Calculated properties

Calculations on a Zn atom (bonded to 4 O; 3.09 Å from the defect) at interstitial H (charge -1; as H on metal; nearest metals Ga at 1.6 Å, Zn at 2.0 Å, Zn at 2.4 Å, Ga at 3.1 Å and Zn at 3.1 Å) in a-InGaZnO4 cooled at a rate of 3 × 10¹² K/s with LAK on r²SCAN geometries (remark: such values missed their lab check; a learned potential made the glass; usually not the lowest form at this charge) yield an electric quadrupole interaction constant C_Q(⁶⁷Zn) of 23.2 MHz.